{"compound": "GaRu", "space_group": "R-3m, no. 166", "method": "PET-OMAD-S (machine-learned potential)", "bulk elastic modulus [GPa]": 206}
{"compound": "rock-salt sodium bromide", "system": "at p = 2 GPa", "method": "DFT (PBEsol)", "bulk elastic modulus [GPa]": 31, "experimental value": "NaBr (rocksalt, Fm-3m) at ambient pressure: bulk modulus 19.9 GPa (293 K)"}
{"compound": "CuAu-ordered GaAlAs2", "space_group": "P-4m2", "system": "-0.8% uniaxial strain along [001]", "method": "DFT (PBEsol)", "bulk elastic modulus [GPa]": 72}
{"compound": "RhNiAl2", "space_group": "P4/mmm", "method": "DFT (PBEsol)", "bulk elastic modulus [GPa]": 191}
{"compound": "B6HfMg2", "space_group": "R-3m, no. 166", "method": "DFT (PBEsol)", "bulk elastic modulus [GPa]": 188}
{"compound": "AlRuTaTi", "space_group": "P4mm, no. 99", "method": "PET-MAD-S 1.6 (machine-learned potential)", "bulk elastic modulus [GPa]": 150}
{"compound": "wurtzite BP", "space_group": "P63mc", "system": "at 4 GPa", "method": "DFT (PBEsol)", "bulk elastic modulus [GPa]": 185, "experimental value": "BP (F-43m) at ambient pressure: bulk modulus 173 GPa"}
{"compound": "GeInTi3", "space_group": "Pm-3m, no. 221", "method": "PET-OMAD-S (machine-learned potential)", "bulk elastic modulus [GPa]": 96}
{"compound": "CsCl-type RbI", "space_group": "Pm-3m", "method": "PET-OMAD-S (machine-learned potential)", "bulk elastic modulus [GPa]": 13, "experimental value": "bulk modulus 10.1 GPa (CsCl structure, high-pressure phase, equation-of-state fit extrapolated to zero pressure, high-pressure X-ray diffraction)"}
{"compound": "MgNaSb", "space_group": "P4/nmm, no. 129", "method": "PET-OMAD-S (machine-learned potential)", "bulk elastic modulus [GPa]": 27}
{"compound": "α-lithium magnesium nitride", "space_group": "F-43m, no. 216", "method": "PET-OMAD-S (machine-learned potential)", "bulk elastic modulus [GPa]": 103}
{"compound": "2H-tin disulfide", "system": "+0.75% (0001) biaxial strain", "method": "PBE+D3(BJ)", "bulk elastic modulus [GPa]": 35, "experimental value": "unstrained SnS2 (P-3m1): bulk modulus 27.9 GPa"}